{"formula": "Al3Sc", "sg": "Pm-3m", "case": "Be on Sc's site", "xc": "DFT (r2SCAN)", "remark": "not checked against measurements", "Be impurity formation energy, referenced to bulk Be and bulk Sc [eV]": 3.62}
{"formula": "vapor-phase conversion of SiH2ClCH3 and SiH4 into SiH3Cl and SiH3CH3 by exchange of ligands", "xc": "ωB97X-D3(BJ)", "entropy of activation at 298 K and 1 bar (singlet pathway, from separated reactants) [J/(mol K)]": -157.9, "ZPE(TS) − ΣZPE(isolated reactants) for the singlet path [kJ/mol]": 10.2}
{"formula": "gaseous InF2(NH2)", "case": "name: amidodifluoroindium", "xc": "binary-encounter-Bethe (BEB) theory on Hartree-Fock orbitals with an ωB97M-V threshold", "remark": "this method missed its lab check", "total electron ionization (EI) cross-section maximum [Å²]": 7.78}
{"formula": "clean Rh(111) surface after uptake of 8.0 O atoms/nm²", "case": "0.75 nm² cell", "xc": "r2SCAN+rVV10", "remark": "from a provisional projection; r2SCAN+rVV10's magnetism here may be an artefact", "mean oxygen–rhodium ICOHP for added oxygen bound to 3 rhodium atoms in a face-centered cubic hollow site [eV]": -3.34, "O–Rh bond order ⟨ICOBI⟩ for added O with 3-fold Rh coordination in an fcc hollow": 0.46}
{"formula": "monoclinic ZrO2", "sg": "P21/c, monoclinic", "case": "Zr-site W, charge +1, spin 1/2, about C1 symmetry, nucleus: O with 1 W at 1.95 Å and 2 Zr at 2.13 to 2.24 Å, 1.95 Å from the atom with the most spin", "xc": "r2SCAN on HSE06 geometries", "¹⁷O quadrupole coupling constant [MHz]": -2.52, "Voronoi atomic spin population ρ [electrons]": 0.030}
{"formula": "amorphous Ga-Zn oxide (Ga:Zn = 1:1)", "case": "Ga atom (bonded to 4 O; 2.76 Å from the defect) at an O vacancy holding one H (charge -1; as H on metal; the missing O was bonded to 1 Ga and 3 Zn; nearest metals Ga at 1.8 Å, Zn at 2.6 Å, Zn at 2.6 Å, Zn at 2.7 Å and Ga at 2.8 Å)", "xc": "DFT (r2SCAN)", "remark": "such values missed their lab check; a learned potential made the glass; metals trap two of the electrons; includes a lasting rearrangement of the glass", "⁷¹Ga quadrupole coupling constant (C_Q) [MHz]": 19.2, "quadrupolar asymmetry parameter ηQ": 0.81}
{"formula": "antipolar Pbca-ZrO2 with 6.25% of the host cations replaced by strontium and 3.12% of the oxygen sites left vacant to compensate", "case": "clamped to the polar phase's (001) plane at +2% biaxial strain, in its own lowest orientation, one quasi-random Zr30Sr2O62 cell", "xc": "HSE06 on r2SCAN+rVV10 geometries", "remark": "not checked against measurements", "calculated E_gap (counting any defect levels) [eV]": 5.3}
{"formula": "the fourth transition state in the aqueous cleavage of the Si-Si bond of Si(SiH3)(OH)2-SiH3 (a cluster model of silicon) by HF2⁻", "case": "4 further explicit waters, etchant at 1 mol/L, associative path; at this point: 3 H transfers", "xc": "B3LYP-D4/C-PCM", "Si–Si_LG distance (LG: leaving group) [Å]": 4.003, "imaginary frequency (absolute value) [1/cm]": 764}
{"formula": "bare W(110) surface", "case": "C atom (bonded to 3 H and N; one of 4 alike) of intact adsorbed Hf(NEtMe)4, coverage 0.67 per nm²", "xc": "PBEsol ΔSCF on r2SCAN+rVV10 geometries", "remark": "not checked against measurements", "core-level C 1s binding-energy shift (relative to C bonded to 3 H and N in gaseous Hf(NEtMe)4, a mean over 4 such atoms, after adding the adsorbate-free surface's work function) [eV]": -0.46}
{"formula": "the gas-phase dissociative ionization e⁻ + MoCl2(NCMe)2 → MoCl(NCMe)2⁺ (rearranged) + Cl + 2 e⁻", "case": "NCMe: acetonitrile", "xc": "r2SCAN-D4//ωB97X-D3(BJ)", "remark": "not checked against measurements", "reaction threshold energy from thermochemistry at 0 K [eV]": 9.67}
{"formula": "InAl7N8", "sg": "Cm", "case": "Sc on Al's site, an ordered alloy, on the 2a site with 4 N neighbours at a mean 1.91 Å", "xc": "r2SCAN with HSE06 band edges", "remark": "a charge may not be stable", "maximum stable charge state [e]": 1, "q_min (lowest stable charge state) [e]": 0.00}
{"formula": "Si(OH)3-Si(SiH3)3 + CH3CO3H reaction (aqueous Si-Si oxidation, cluster model of Si)", "case": "3 further explicit waters, etchant at 1 mol/L, multistep oxidation", "xc": "ωB97M-V/SMD//B3LYP-D4", "remark": "this method missed its lab check", "activation free energy at 25 °C (largest rise from the reactants or any earlier minimum) [kJ/mol]": 68.5, "log10 k (Eyring, per bond, k in s⁻¹, 25 °C, 1 M etchant)": 0.8, "per-bond log_10(k_TST/L mol⁻¹ s⁻¹) at 25 °C in the dilute limit": 0.8}
{"formula": "HfZrO4", "sg": "Pc, monoclinic", "case": "Sc–Sc defect pair (Sc_{Hf}–Sc_{Hf}), an ordered alloy, in its lowest form at each charge", "xc": "DFT (r2SCAN)", "remark": "the pair may not be bound; not checked against measurements", "charge-state -2 relaxation volume, Fermi level pinned to the valence band edge [Å3]": 2.4, "V_rel (q = -2, EF = CBM) [Å3]": -1.8, "formation energy shift per percent of tensile biaxial (001) strain, q = -2, at EF = EV [meV/%]": -13, "dE_f/dε (uniaxial stress ∥ [100], tensile ε > 0, q = -2, EF = E_VBM) [meV/%]": 41}
{"formula": "interstitial H near the interface of orthorhombic Hf0.5Zr0.5O2(100) on amorphous SiO2", "case": "2.3 Å into the orthorhombic Hf0.5Zr0.5O2 from interface 1, bonded to 1 O at charge +1, bonded to 1 Si at charge -1, Fermi level at the VBM of orthorhombic Hf0.5Zr0.5O2, against H2 molecules", "xc": "DFT (r2SCAN)", "remark": "one site in one model; the H stays a proton, with its electrons on the stack's own atoms; not checked against measurements", "ΔHf (q = 0) [eV]": 2.60}
{"formula": "reaction Sc(N(CH3)2)3(g) + SiH3N(CH3)2(g) → ScSi(s) + 4 CH3NCH2(g) + 7/2 H2(g)", "xc": "CCSD(T) with measured sublimation enthalpies and rev-vdW-DF2's formation energy of the solid", "reaction enthalpy ΔH at T = 298 K [eV]": 3.56}
{"formula": "AlH3(N(CH3)3) adsorbed on Al-terminated γ-TiAl(110) precovered with 8.8 CH3 per nm²", "case": "1.37 nm² cell", "xc": "rev-vdW-DF2", "remark": "this method missed its lab check on clean surfaces; the surface itself rearranges; the layer rearranges into a lower form than its reference; it may split as it lands; the search may have missed a lower arrangement of the layer; may include a further rebuilding of the surface; the layer is metastable", "chemisorption or physisorption energy (negative if bound) [eV]": -1.46, "ΔE_ads relative to the clean surface (positive = weaker adsorption) [eV]": 0.44}